Computed values

Ag16 Cu8 Ir1 P7 Se32 (P1)
functional: DFT-HSE06
calculated energy gap: 1.15 eV

InV3O9 (P21/m)
functional: HSE06 with spin-orbit coupling where it matters, over all directions
me*: 1.45 mₑ

cubic SrTiO3, vanadium-on-titanium substitution
functional: the study of a defect in HSE06 (on r2SCAN's structures)
HSE06 donor charge transition level below the conduction band minimum: 1.60 eV
HSE06 acceptor ionisation energy of the defect, measured from the top of the valence band: 2.51 eV
deepest defect level from the nearest band edge (HSE06): 1.60 eV

F48 Ge7 Rh1 Sn8 (Fmmm)
functional: r2SCAN0
D_calc: 3.56 g/cm³
energy relative to competing phases: 79 meV per atom